Computed values

formula	symmetry	system	experimental value	theory	remark	result
substitutional Ti at the Mo site in a freestanding 2H-MoS2 monolayer under a compressive biaxial strain of 2%	-	-	-	r²SCAN+rVV10	such values missed their lab check	(0/+1) thermodynamic transition level above the valence band edge -0.16 eV; (0/+1) thermodynamic transition level below the conduction band edge 2.19 eV; (+1/0) charge transition level relative to the vacuum level -6.27 eV; (−1/0) thermodynamic transition level above the valence band edge 0.72 eV; (−1/0) thermodynamic transition level below the conduction band edge 1.31 eV; (0/-1) charge transition level relative to the vacuum level -5.39 eV
ordered In0.75Al0.25As	P-43m	Au substitutional on In (Au_In), alloy with an ordered atomic arrangement	-	HSE06	spin-orbit coupling matters here, and is left out; less sure for a partly filled d or f shell	(−1/0) thermodynamic transition level above the valence band edge 0.55 eV; (−1/0) thermodynamic transition level below the conduction band edge 0.49 eV
Zn substitutional at the Se site of freestanding single-layer 2H-WSe2	-	-	-	r²SCAN+rVV10	such values missed their lab check	(−2/−1) thermodynamic transition level above the valence band edge 2.26 eV; (−2/−1) thermodynamic transition level below the conduction band edge -0.56 eV; (-1/-2) charge transition level relative to the vacuum level -3.08 eV
rhombohedral LaAlO3	R-3c	In on Al's site	-	DD-RSH-CAM	r2SCAN misplaces the host's 4f levels; the host's gap may be too wide	(0/+1) thermodynamic transition level above the valence band edge 0.96 eV; (0/+1) thermodynamic transition level below the conduction band edge 5.45 eV
elemental silicon (Si)	-	Bi-Bi pair (Bi_Si–Bi_Si), N↑ − N↓ equivalent to 1 μB at q = +1 and 0 μB at q = 0	-	HISS	one charge is never the lowest (negative U); it has rearranged away from the named sites; the pair isn't bound at some charges; this method missed its lab check	(0/+1) thermodynamic transition level above the valence band edge 1.09 eV; (0/+1) thermodynamic transition level below the conduction band edge 0.33 eV
4H-carborundum	-	P-vacancy pair (P_C–v_C), C h site and C k site, spin polarization 1 μB at q=+2, 0 μB at q=+1, metastable atomic arrangement at q=+2	-	r2SCAN	this method missed its lab check	(+1/+2) thermodynamic transition level above the valence band edge 0.67 eV; (+1/+2) thermodynamic transition level below the conduction band edge 1.93 eV
hexagonal lanthanum sesquioxide	P-3m1	F-Hf pair (F_O–Hf_La), lowest-energy configuration for each charge state	-	DD-r²SCAN	not checked against measurements	(−1/+1) thermodynamic transition level above the valence band edge 5.32 eV; pressure dependence of the (+1/-1) level above EV, d(ET − EV)/dP 11 meV/GPa; pressure coefficient of the (+1/-1) transition level relative to the conduction band, as depth below the CBM -8 meV/GPa
ordered Mg0.5Zn0.5Se	P-4m2	Ge substitutional on Mg (Ge_Mg), alloy with an ordered atomic arrangement	-	r²SCAN+rVV10 with HSE06 band edges	the host's gap may be too narrow	(+1/+2) thermodynamic transition level above the valence band edge 1.25 eV; (+1/+2) thermodynamic transition level below the conduction band edge 1.69 eV; (0/+1) thermodynamic transition level above the valence band edge 1.57 eV; (0/+1) thermodynamic transition level below the conduction band edge 1.37 eV
ordered Mg0.125Zn0.875Se	F-43m	Ge substitutional on Se (Ge_Se), ordered alloy, 16e, Zn×4 at 2.47 Å on average	-	DD-RSH-CAM	-	(−1/0) thermodynamic transition level above the valence band edge 1.80 eV; (−1/0) thermodynamic transition level below the conduction band edge 1.41 eV; (−2/−1) thermodynamic transition level above the valence band edge 2.61 eV; (−2/−1) thermodynamic transition level below the conduction band edge 0.60 eV
cubic diamond (carbon)	-	substitutional Cl atom (Cl_C), N↑ − N↓ equivalent to 2 μB at q = +1 and 3 μB at q = 0	-	r2SCAN	the spin is unsure; this method missed its lab check	(0/+1) thermodynamic transition level above the valence band edge 2.08 eV; (0/+1) thermodynamic transition level below the conduction band edge 2.28 eV
alpha-Al2O3	R-3c	F on O's site, net spin 1 μB at charge 0 and 0 μB at charge -1	-	r2SCAN	one charge is never the lowest (negative U); it has rearranged away from the named sites; this method missed its lab check	(−1/0) thermodynamic transition level above the valence band edge 6.29 eV; (−1/0) thermodynamic transition level below the conduction band edge 0.86 eV
gallium monoarsenide (GaAs)	-	vacancy-H pair (v_Ga–H_i), N↑ − N↓ equivalent to 1 μB at q = -1 and 0 μB at q = -2	-	HSE06	-	(−2/−1) thermodynamic transition level above the valence band edge 0.45 eV; (−2/−1) thermodynamic transition level below the conduction band edge 0.90 eV
zinc monoselenide (ZnSe)	-	Ti substitutional on Zn (Ti_Zn), N↑ − N↓ equivalent to 1 μB at q = +1 and 2 μB at q = 0	ZnSe (F-43m): defect level above the valence band = 1.75 eV (for Ti, donor (0/+), substitutional on cation site)	HISS	this method missed its lab check	(0/+1) thermodynamic transition level above the valence band edge 1.35 eV; (0/+1) thermodynamic transition level below the conduction band edge 1.51 eV
cubic diindium trioxide	-	C substitutional on O (C_O), N↑ − N↓ equivalent to 1 μB at q = +5 and 0 μB at q = +4, higher-lying local minimum at q = +4	-	DD-r²SCAN	it has rearranged away from the named sites; one charge is never the lowest (negative U); the same atoms are lower as another defect; an unsure charge correction	(+4/+5) thermodynamic transition level above the valence band edge 2.00 eV; (+4/+5) thermodynamic transition level below the conduction band edge 1.52 eV
indium gallium zinc oxide (InGaZnO4)	P2/m	Mg-N pair (Mg_Zn–N_O), ordered-cation cell, O site, neighbours 2 Ga + 2 Zn, d_avg = 1.99 Å, M = 2 μB (q = +3), M = 1 μB (q = +2), metastable at q = +3	-	HISS	one charge is never the lowest (negative U); the pair isn't bound at some charges; this method missed its lab check	(+2/+3) thermodynamic transition level above the valence band edge 1.37 eV; (+2/+3) thermodynamic transition level below the conduction band edge 2.67 eV
ordered In0.25Al0.75P	P-43m	Cr substitutional on Al (Cr_Al), alloy with an ordered atomic arrangement	-	HSE06	less sure for a partly filled d or f shell; the host's gap may be too narrow; this method missed its lab check	(0/+1) thermodynamic transition level above the valence band edge 0.28 eV; (0/+1) thermodynamic transition level below the conduction band edge 2.12 eV; (−1/0) thermodynamic transition level above the valence band edge 1.27 eV; (−1/0) thermodynamic transition level below the conduction band edge 1.13 eV
La atom dissolved interstitially in amorphous CaMgSi2O6	-	average of the lowest-energy sites of the cells	-	PBEsol on r²SCAN geometries	not checked against measurements; a learned potential made the glass	(+1/+3) thermodynamic transition level above the valence band edge 2.78 eV
ScAl7N8	Cm	interstitial Pt, an ordered alloy	-	DD-RSH-CAM	a lower state may be missing; not converged with the cell's size; spin-orbit coupling matters here, and is left out; less sure for a partly filled d or f shell; this method missed its lab check	(0/+1) thermodynamic transition level above the valence band edge 1.89 eV; (0/+1) thermodynamic transition level below the conduction band edge 4.11 eV; (−2/0) thermodynamic transition level above the valence band edge 5.64 eV; (−2/0) thermodynamic transition level below the conduction band edge 0.37 eV
cubic yttrium sesquioxide	Ia-3	missing Y atom (v_Y), 6-fold O-coordinated Y site, mean distance 2.28 Å, total magnetic moment 1 μB for q = 0 and 0 μB for q = -1	-	r2SCAN	one charge is never the lowest (negative U); this method missed its lab check	(−1/0) thermodynamic transition level above the valence band edge 1.22 eV; (−1/0) thermodynamic transition level below the conduction band edge 3.45 eV
Si2CN4	Aea2	Ti on C's site	-	G0W0@r²SCAN + r²SCAN relaxation energies	less sure for a partly filled d or f shell; a charge may not be stable; the carriers may be the host's own; the host's gap may be too narrow; not converged with the cell's size; not checked against measurements	(+1/+2) thermodynamic transition level above the valence band edge 0.45 eV
2H-molybdenum(IV) telluride	P63/mmc	Li substitutional on Mo (Li_Mo)	-	r²SCAN+rVV10 with HSE06 band edges	-	(−1/0) thermodynamic transition level above the valence band edge 0.47 eV; (−1/0) thermodynamic transition level below the conduction band edge 0.72 eV
rock-salt PbSe	Fm-3m	Er on Pb's site	-	r²SCAN+rVV10 with HSE06 band edges + a hydrogenic model with r²SCAN's band mass	spin-orbit coupling matters here, and is left out; this method missed its lab check; 4f levels left out	(0/+1) thermodynamic transition level above the valence band edge 0.72 eV; (0/+1) thermodynamic transition level below the conduction band edge 0.00 eV
interstitial Cl inside the layer in free-standing monolayer ZrNCl (β)	-	-	-	r²SCAN+rVV10 with spin–orbit coupling	the same atoms are lower as another defect; its charges may be different centres; such values missed their lab check	(+1/+2) thermodynamic transition level above the valence band edge -0.33 eV; (+1/+2) thermodynamic transition level below the conduction band edge 2.52 eV; (+2/+1) charge transition level relative to the vacuum level -7.27 eV; (0/+1) thermodynamic transition level above the valence band edge 1.27 eV; (0/+1) thermodynamic transition level below the conduction band edge 0.92 eV; (+1/0) charge transition level relative to the vacuum level -5.68 eV
ordered Hf0.5Zr0.5O2	Cmmm	Ag substitutional on Zr (Ag_Zr)	-	HSE06	less sure for a partly filled d or f shell; a charge may not be stable; the host's gap may be too narrow	(0/+1) thermodynamic transition level above the valence band edge 0.78 eV; (0/+1) thermodynamic transition level below the conduction band edge 4.58 eV; (−1/0) thermodynamic transition level above the valence band edge 0.99 eV; (−1/0) thermodynamic transition level below the conduction band edge 4.37 eV